{"formula": "InGaZnO4 (amorphous, quench rate = 3 K/ps)", "case": "O atom (bonded to 1 In, 2 Ga and 1 Zn; 2.80 Å from the defect) at an O vacancy (charge 0; the missing O was bonded to 3 In; nearest metals In at 1.7 Å, In at 2.1 Å, In at 2.4 Å, Ga at 2.9 Å and Ga at 3.5 Å)", "xc": "DFT-r2SCAN", "remark": "such values missed their lab check; a learned potential made the glass", "electric quadrupole coupling constant C_Q of the O-17 nucleus [MHz]": 5.55, "EFG asymmetry parameter η": 0.50}